B5N4As (space group I-4m2, No. 119) | SG4 | volume: 7.1 Å³ per atom
Sr2OTe (space group Cmcm, No. 63) | MACE-MPA-0 (machine-learned potential) | volume: 28.8 Å³ per atom
LiTiPtGa (space group P4/nmm, No. 129) | PET-OMAD-S (machine-learned potential) | volume: 14.7 Å³ per atom
U2SO3Cl4 (space group R3m, No. 160) | HSE06+D3(BJ) | volume: 21.1 Å³ per atom
IrNiCu4Ag (space group Cm, No. 8) | HSE06 | volume: 12.9 Å³ per atom
NaLiMnBr4 (space group I-4) | PBEsol | volume: 31.6 Å³ per atom
V6FeIr (space group Pm-3, No. 200) | PET-OMat-S (machine-learned potential) | volume: 13.1 Å³ per atom
WInO4 (space group C2/m) | HSE06 | volume: 11.9 Å³ per atom
BaSrTiSnO6 (space group F-43m) | rigid-ion Morse (force field) | volume: 13.1 Å³ per atom
HfZr5RuS (space group P1) | r2SCAN | volume: 21.0 Å³ per atom
In2SbAsS6Se2 (space group P1, No. 1) | PBEsol | volume: 26.7 Å³ per atom
Sc5Ir4Pd (space group P4/mmm, No. 123) | PBEsol | volume: 16.5 Å³ per atom